Computed values

* (111) face of silicon with one hydrogen atom bonded to each outermost atom, recoil ejection of SiH from the surface, kick 50° from the outward normal at a random open azimuth to the group SiH as a whole, which has 3 Si-Si bonds to the surface and whose Si lies 1.50 Å below the highest atom, 1.15 nm² cell at 0 K, one trajectory after a recoil of 10.3 eV: r²SCAN molecular dynamics net spin moment inside the atomic spheres of the SiH at 117.46 fs 0.20 Bohr magnetons, net spin moment inside the atomic spheres of the SiH at 156.97 fs 0.28 Bohr magnetons, net spin moment inside the atomic spheres of the SiH at 212.06 fs 0.28 Bohr magnetons